junction of two fcc Cu(111) electrodes with 28.6 O atoms per nm² between them, listed from the bottom up, close-packed rows parallel, the two leads twinned | r2SCAN (remark: an idealized interface; a lower structure may exist) | mean Bader charge of the interlayer's O atoms: -1.14 e | shortest oxygen-copper distance: 1.82 angstrom